Calculations on the reaction SiH2Cl2(g) → SiHCl2* + H* (dissociative adsorption) at the two atoms of one dimer (bare Si and bare Si) on clean Si(001)-2×1, calculated in a cell of four dimers (lateral cell area of 1.18 nm²) with r2SCAN+rVV10 yield a zero-point correction to the activation barrier (from the adsorbed state) of -0.03 eV, a zero-point correction to the transition-state energy (relative to the separated reactants) of -0.01 eV, a zero-point correction to the adsorption energy before reaction of 0.02 eV and a zero-point correction to the reaction energy (from the separated reactants to the product) of 0.02 eV.